{"formula": "Sc4Co3Al16", "sg": "P4/mmm", "xc": "r2SCAN", "elastic shear modulus [GPa]": 73, "modulus of elasticity [GPa]": 178}
{"formula": "β-V4As3", "xc": "r2SCAN", "E_form [eV per atom]": -0.63}
{"formula": "potassium scandium fluoride (KSc2F7)", "sg": "Cmmm", "xc": "r2SCAN", "elastic shear modulus [GPa]": 38, "modulus of elasticity [GPa]": 99}
{"formula": "strontium actinium germanide (Sr3Ac2Ge4)", "sg": "P2_1/c", "xc": "r2SCAN", "elastic shear modulus [GPa]": 32, "modulus of elasticity [GPa]": 77}
{"formula": "sodium zinc platinum oxide (Na2ZnPtO4)", "sg": "P2/c", "case": "temperature: 600, bands: hse06, carriers: holes, doping: 19", "xc": "AMSET without the carriers' screening of phonons (r²SCAN's bands fitted to HSE06's, with spin-orbit coupling)", "hole mobility at 600 K (AMSET) [cm²/(V s)]": 0.0, "AMSET hole mobility along the second-best axis at 600 K [cm²/(V s)]": 0.0, "fraction of hole scattering due to polar phonons in the pure crystal at 600 K [%]": 99, "1/τ_POP (holes, pure crystal, 600 K) [per ps]": 672.9, "hole mobility at p = 10¹⁹ cm⁻³ and 600 K (AMSET) [cm²/(V s)]": 0.0, "AMSET-predicted p-type electrical conductivity at a carrier density of 10¹⁹ cm⁻³ and T = 600 K [S/cm]": 1}
{"formula": "intermetallic BaPd4Ag8", "sg": "I4/mmm", "xc": "RPBE", "RPBE adsorption energy of H [eV]": -0.27}
{"formula": "intermetallic WRu2", "sg": "Cmcm", "xc": "r²SCAN+rVV10", "net spin moment [Bohr magnetons per atom]": 0.00}
{"formula": "potassium zinc selenide (K2Zn3Se4)", "sg": "Ibam", "xc": "HSE06", "volume per atom [Å³ per atom]": 26.4}